Computed values

## clean C54-TiSi2(001), surface Ti atom (bonded to 7 Si, and to O of the adsorbate; level with the adsorbate-free surface's top heavy atom) beside intact adsorbed acetone, coverage 0.64 per nm²
PBEsol ΔSCF on r2SCAN+rVV10 geometries results
remark: its lab check passed, but had no case like this; the thin slab distorts; the surface is metastable, as it has a lower form; its calibration, in a metal, may not carry over
Ti 2p3/2 XPS peak position on a Fermi-referenced binding-energy scale calibrated with one measured line: 453.90 eV

## TiN(111) with a complete O monolayer at the would-be N positions and 1/3 ML of H bound to O, surface Ti atom (bonded to 3 O, and to 2 F of the adsorbate; 1.0 Å above the adsorbate-free surface's top heavy atom) beside reacted SF6 (split into F4S (with no bond to the surface) and 2 × F (on Ti)), coverage 1.08 per nm²
PBEsol ΔSCF on r2SCAN+rVV10 geometries results
remark: its lab check passed, but had no case like this; an idealized termination; its calibration, in a metal, may not carry over; other products may be lower
Ti 2p3/2 XPS peak position on a Fermi-referenced binding-energy scale calibrated with one measured line: 456.32 eV

## fluorinated anatase TiO2(001), with 4.7 terminal F per nm², surface Ti atom (bonded to 5 O; 1.6 Å below the surface's top heavy atom; one of 3 alike)
r2SCAN ΔSCF on r2SCAN+rVV10 geometries results
remark: its lab check passed, but had no case like this; the real surface's full reconstruction is left out; its calibration, in a metal, may not carry over; less sure for a transition metal in a compound
Ti 2p3/2 core-electron binding energy (CEBE) relative to vacuum after calibration to a single measured line: 464.19 eV

## amorphous HfO2 sandwiched between TiN(001) electrodes, Ti atom (bonded to 4 N at 1.98 to 2.13 Å; 3.5 Å from the defect's centre; in the electrode's outer plane) at Al on N's site (2.6 Å into the amorphous HfO2 from the electrode's outer plane) in a stack
LAK ΔSCF on r2SCAN geometries results
remark: atoms' shifts narrowly missed their lab check; one small model of the interface; the stack has a lower, rebuilt form; includes a wider rearrangement of the stack; atoms move off their sites
Fermi-level-referenced Ti 2p3/2 binding energy (calibrated with one measured line): 454.37 eV
Ti 2p core-level shift (CLS) referenced to the mean binding energy within the electrode in the absence of the defect: -0.69 eV